Computed values

ZnO (zinc oxide), Fe at an interstitial site (Feᵢ), μ_i = μ_i(pure element) for every species
functional: rev-vdW-DF2 with HSE06 band edges
remark: a lower state may be missing; not checked against measurements
E_form (E_F at midgap): 1.88 eV
thermodynamically stable charge state at E_F = E_VBM + E_g/2: 2 e

gas-phase DEA pathway of RuI₂(CO)₂ with RuI₂(CO)⁻ as the ionic fragment and CO as the neutral fragment
functional: B2GP-PLYP-D3(BJ)//ωB97X-D3(BJ)
remark: not checked against measurements
thermodynamic threshold (T = 0 K): -1.32 eV